Formula; Space group; System; Functional; Calculated max. energy gap near EF [eV]; Calculated HOMO-LUMO gap [eV]
KCrS₂O₈; P3̄, no. 147; vanadium dopant on a S site, substitution level 1/6; r²SCAN+rVV10; 2.631; 0.099
CuIn₂PSe₂; I4̄m2, no. 119; Zn dopant on a Cu site (ZnCu), substitution level 1/5; HSE06; 0.755; 0.000